Q: What does LAK on r2SCAN geometries give for a Ga atom (bonded to 4 O; 3.71 Å from the defect) at an O vacancy holding one H (charge +1; as H on metal; the missing O was bonded to 1 In and 2 Zn; nearest metals Zn at 1.8 Å, In at 2.2 Å, Zn at 2.9 Å, Ga at 3.1 Å and Ga at 3.2 Å) in underdense amorphous InGaZnO4 of density 5.24 g/cm³ (remark: such values missed their lab check; a learned potential made the glass)?
A: The ⁷¹Ga QCC (C_Q) is 18.5 MHz.